Simulation summary

amorphous InGaZnO4 of low density (5.24 g/cm³), O atom (bonded to 3 In and 1 Zn; 1.90 Å from the defect) at interstitial H (charge -1; as a hydroxyl; nearest metals Zn at 2.5 Å, In at 2.5 Å, In at 2.6 Å, Zn at 2.6 Å and In at 3.6 Å) | DFT-r2SCAN (remark: such values missed their lab check; a learned potential made the glass; metals trap two of the electrons, and in HSE06 such forms are almost never as stable as charge +1; includes a lasting rearrangement of the glass) | C_Q(¹⁷O): 1.99 MHz | EFG asymmetry parameter η: 0.46
gaseous TiOI2, name: diiodooxotitanium | ωB97M-V without VV10//ωB97X-D3(BJ) (remark: not checked against measurements) | mean static electronic polarisability: 16.1 Å^3
W–O bond-breaking reaction of WO2(OH)-OWO2OH (WO3 cluster model) in water with NH2OH as the O-nucleophile, explicit solvation by 3 extra H2O, etchant conc. 1 M, alternate mechanism to the lowest found, via initial addition of the new ligand to the metal | LC-ωPBE-D3(BJ)/SMD//B3LYP-D4 (remark: this method missed its lab check; the metal has fewer neighbors than in many solids, so may react far more easily than its film; the metal may hold too few waters; ωB97M-V's barriers on metals are below measured ones; forms with a further bridge, which can be much lower, were left out) | Gibbs free energy of activation ΔG‡ at 25 °C for the greatest climb from the reactants or any previously reached minimum: 79.8 kJ mol⁻¹
Rh in Fm-3m, cubic, freestanding nanowire (growth direction [111], diameter 1.06 nm), 42 atoms/cell | PBEsol on rescaled r2SCAN geometries (remark: functionals differ widely on its moments) | max. site magnetic moment: 0.36 Bohr magnetons | minimum local magnetic moment (negative if antiparallel to the largest): -0.31 Bohr magnetons | sum of local magnetic moments per 42-atom cell: 0.96 Bohr magnetons
reaction Ti(CH3CH(CH2)CH3)(N(CH3)2)2Cl* + H* → Ti(N(CH3)2)2Cl* + CH3CH(CH3)CH3* on Al-terminated γ-TiAl(110) | optB88-vdW//rev-vdW-DF2 (remark: this method puts whole depositions too far uphill) | surface reaction energy ΔE, each adsorbate in its own cell: -0.53 eV
gaseous NiH⁻, triplet, anion of: nickel monohydride | ωB97M-V//ωB97X-D3(BJ) (remark: the singlet is spin-contaminated, so the true gap is probably about twice this; a ground state's spin is unsure) | S–T gap E_singlet − E_triplet (without ZPVE): 0.18 eV
bare W(100) slab, one impact of a neutral 15 eV He atom, incident along the normal, on a line that passes 1.21 Å from W at the top and 1.58 Å from W at the top, slab at 0 K | DFT-r2SCAN (remark: not checked against measurements; one trajectory, not a mean; too near zero to tell its sign) | ΔE from the pre-impact slab and free projectile to the relaxed slab and everything that left it, at rest: 0.00 eV
bixbyite In2O3, H(i) diffusion, path: the lowest for long-range travel, charge +1 | DFT-r2SCAN (remark: not checked against measurements) | migration barrier at a hydrostatic volumetric strain of -1.5%: 0.830 eV | migration barrier at a hydrostatic volumetric strain of +1.5%: 0.784 eV | Em at -2% biaxial (001) in-plane strain, most favourable orientation: 0.795 eV | Em at +2% biaxial (001) in-plane strain, most favourable orientation: 0.722 eV | minimum hopping barrier among orientations at ε = -1% under uniaxial stress σ ∥ [110]: 0.800 eV | minimum hopping barrier among orientations at ε = +1% under uniaxial stress σ ∥ [110]: 0.778 eV
YAu in Cmcm, orthorhombic, a < c < b | DFT-PBEsol | cell length a: 3.690 Å | cell length b: 10.854 Å | c: 4.605 Å
gaseous GaMe2(NSi2H6), name: (disilylamido)dimethylgallium | binary-encounter-Bethe (BEB) theory on Hartree-Fock orbitals with an ωB97M-V threshold (remark: not checked against measurements) | Maxwellian-averaged ionization rate coefficient at an electron temperature of 2 eV: 3.9e-16 m³/s | Maxwellian-averaged ionization rate coefficient at an electron temperature of 3 eV: 3.4e-15 m³/s | Maxwellian-averaged ionization rate coefficient at an electron temperature of 5 eV: 2.4e-14 m³/s | Maxwellian-averaged ionization rate coefficient at an electron temperature of 10 eV: 1.3e-13 m³/s
Cl/CoSi2(111) (adatom, Si-terminated surface, preadsorbed Co at 2.7 nm⁻²), cell cross-section 1.12 nm^2 | rev-vdW-DF2 (remark: this method missed its lab check on clean surfaces) | adsorption energy (negative values indicate binding): -3.30 eV | change in adsorption energy relative to the clean surface (positive = weaker binding): -0.08 eV
methylated amorphous SiO2 (a model of SiOCH), with 2.8 Si-CH3 and 1.4 OH per nm², (benzene)(1,3-cyclohexadiene)ruthenium adsorbed on a full inhibitor layer of acetic acid (bound by AcOH + OH* → C2H3O2* + H2O; 0.7 per nm²), 1.45 nm² cell | rev-vdW-DF2//r2SCAN+rVV10 (remark: not checked against measurements; one patch of a glass that a learned potential made; the slab may have a lower form) | non-dissociative adsorption energy (negative if bound): -0.54 eV